ωB97X gives C4H10Cl2N10Zn (space group C2/c) (biaxial ε∥ = +3.6%, (001) plane) a calculated minimum vertical band gap of 10.44 eV.

HSE06 predicts that CuAl2PSe2 (space group I-4m2) has a calculated minimum vertical band gap of 2.114 eV.

HSE06 predicts that In8AlGaP6Sb4 (space group C2) (+4.5% shear deformation between [100] and [010]) has a calculated minimum vertical band gap of 0.562 eV, an elastic strain energy of 6.974 meV/atom and a tangential stress of 1.773 GPa.

GLLB-SC predicts that Mg4SSe3 (space group Amm2) ((001) plane strained biaxially by +3.6%, remaining dimensions unchanged) has a calculated minimum vertical band gap of 4.707 eV.

HSE06 predicts that CdPb4SeTe4 (space group Imm2) has a calculated minimum vertical band gap of 1.424 eV.

DD-r²SCANH gives C38H22 (space group P21/c) a calculated minimum vertical band gap of 2.469 eV.

PBE0-1/3 gives CdHg3MgSe5 (space group R3m) (under 1.5 GPa) a calculated minimum vertical band gap of 1.660 eV.

HSE06+D3 gives C4H8N2O4 (space group C2/m) (+1.2% shear strain between [100] and [010]) a calculated minimum vertical band gap of 4.583 eV, an elastic strain energy of 0.044 meV/atom and a tangential stress of 0.136 GPa.